Simulation summary

Li$_{2}$CrAsO$_{7}$C (P2$_{1}$/m) by r2SCAN+U -> electron effective mass along b 0.41 m₀, electron effective mass m$_{e}$* at 14° to [101] 8.9 m₀, electron effective mass m$_{e}$* at 15° to [10$\bar{1}$] 16 m₀
Eu2Mo4O15 (P-1) by r²SCAN -> average Bader volume per Eu atom 14.9 Å³, average Bader volume per Mo atom 10.5 Å³, average Bader volume per O atom 16.2 Å³
MnRhSe2 (Pmm2) by r2SCAN+rVV10 -> G-modulus 15.9 GPa, Young's modulus of elasticity 41.4 GPa, Poisson's ratio ν 0.30, D$_{calc}$ 6.38 g/cm3, hydrostatic bulk modulus 33.3 GPa, universal elastic anisotropy index 2.2
Cs$_{4}$NaCd$_{3}$F$_{12}$ (cesium sodium cadmium fluoride) (Im$\bar{3}$m) by r²SCAN -> average Bader volume per Cs atom 31.8 Å³, average Bader volume per Na atom 8.3 Å³, average Bader volume per Cd atom 13.4 Å³, average Bader volume per F atom 15.1 Å³
AgInSnSe$_{3}$ (silver indium tin selenide) (Cmcm) by r2SCAN+rVV10 -> m$_{h}$* along c 0.33 m₀, m$_{h}$* (∥ b) 0.56 m₀, m*$_{h}$,a 0.94 m₀
Na-Cd-Pb compound Na$_{2}$CdPb (F$\bar{4}$3m) by r²SCAN -> G-modulus 15.8 GPa, Young's modulus of elasticity 39.8 GPa, Poisson's ratio ν 0.26, D$_{calc}$ 6.07 g/cm3, hydrostatic bulk modulus 28.1 GPa, universal elastic anisotropy index 1.3
Ca-Ni-In compound CaNi$_{2}$In$_{5}$ (Immm) by r²SCAN -> DOS at the Fermi level 0.32 per eV per atom
LaAgAu2Al2 (P-3m1) by r²SCAN -> La 5d partial density of states at the Fermi level per eV per La atom 1.01, La 4f partial density of states at the Fermi level per eV per La atom 0.074, Ag 4d partial density of states at the Fermi level per eV per Ag atom 0.065, Au 5d partial density of states at the Fermi level per eV per Au atom 0.11, Al 3p partial density of states at the Fermi level per eV per Al atom 0.50
MgMnF$_{4}$ (magnesium manganese fluoride) (Cm) by r2SCAN+U shifted to the HSE06 gap -> RI (long-wavelength limit) 1.47, high-frequency dielectric constant ε$_{∞}$ 2.15, index of refraction at 589 nm 1.47, Δn (long-wavelength limit) 0.009, 589 nm birefringence 0.009, Abbe number (ν$_{d}$) 87 [measured: MgMnF4 (phase not stated): refractive index 1.452 (at 589 nm, greatest principal value)]
K2U3WO12 (P-1) by r2SCAN+U -> total magnetic moment per atom 0.00 μB/atom
La-Zn-In compound La$_{3}$ZnIn$_{3}$ (C2/m) by r²SCAN -> free-carrier plasma frequency 1.64 eV, RMS Fermi velocity 2.38 ×10⁵ m/s, product of resistivity and mean free path 47.3 ×10⁻¹⁶ Ω m², minimum plasma energy ħω_p 1.49 eV, largest intraband plasma frequency 1.72 eV, ρλ along the most favorable axis 40.2 ×10⁻¹⁶ Ω m²
erbium(III) iodide (C2/m) by r2SCAN+rVV10 -> electron effective mass along b 0.56 m₀, electron effective mass m$_{e}$* at 10° to [101] 0.70 m₀, electron effective mass m$_{e}$* at 10° to [10$\bar{1}$] 1.5 m₀